DFT results

We ran HSE06 on an Al_Hf-Al_Hf pair in HfZrO₄ [Pc] (polar orthorhombic phase, Hf and Zr in alternate (001) planes, charge -1, spin 1/2, about C1 symmetry, nucleus: Al with 5 O at 1.86 to 2.21 Å, part of the defect, 2.75 Å from the atom with the most spin) (remark: this charge is never the stable one; the isotropic part lacks core polarization) and found that its smallest-magnitude principal component of A(²⁷Al) is -3.14 MHz, its intermediate-magnitude principal value of the ²⁷Al hyperfine tensor is -4.83 MHz and its ²⁷Al principal hyperfine constant Aii (largest in magnitude) is -4.95 MHz.
When a V_N-S_N pair in AlN (charge +1, spin 1/2, about C1 symmetry, nucleus: Al with 3 N at 1.88 to 1.90 Å, 2.67 Å from the atom with the most spin) is calculated with HSE06 (remark: the isotropic part lacks core polarization), the smallest-magnitude principal component of A(²⁷Al) is 103 MHz, the intermediate-magnitude principal value of the ²⁷Al hyperfine tensor is 104 MHz and the ²⁷Al principal hyperfine constant Aii (largest in magnitude) is 149 MHz.
When Y on Al's site next to interstitial H in α-Al2O3 [R-3c] (charge 0, spin 1/2, about C1 symmetry, nucleus: Al with 6 O at 1.87 to 1.97 Å and 1 H at 1.91 Å, 1.91 Å from the atom with the most spin) is calculated with HSE06 (remark: this charge is never the stable one; the isotropic part lacks core polarization), the smallest-magnitude principal component of A(²⁷Al) is -22.1 MHz, the intermediate-magnitude principal value of the ²⁷Al hyperfine tensor is -31.8 MHz and the ²⁷Al principal hyperfine constant Aii (largest in magnitude) is -31.9 MHz.
When a Hᵢ-Al_Si pair in zircon-type HfSiO₄ (charge +1, spin 1/2, about C1 symmetry, nucleus: Al with 4 O at 1.68 to 1.81 Å, part of the defect, 1.81 Å from the atom with the most spin) is calculated with HSE06 (remark: the isotropic part lacks core polarization), the smallest-magnitude principal component of A(²⁷Al) is -17.8 MHz, the intermediate-magnitude principal value of the ²⁷Al hyperfine tensor is -21.8 MHz and the ²⁷Al principal hyperfine constant Aii (largest in magnitude) is -22.6 MHz.